Simulation summary

| Crystal | Space group | Functional | max. atomic moment [μB] | Magnetic polarization J [T] | Energy change from FM to the most stable non-FM ordering [meV per magnetic atom] |
|---|---|---|---|---|---|
| MgNi4O5(O2)2 | P2/c | r2SCAN+U | 1.60 | 0.53 | 15 |